Simulation summary

Calculations on amorphous Sb40Se50Te10 with r²SCAN+rVV10 (remark: a learned potential made the glass) yield a mass density (ρ) of 5.316 g/cm³, a Young's modulus of 18.8 GPa, a mean bond length ⟨d⟩ of 2.687 Å and an energy of formation from the elements of -0.164 eV/atom.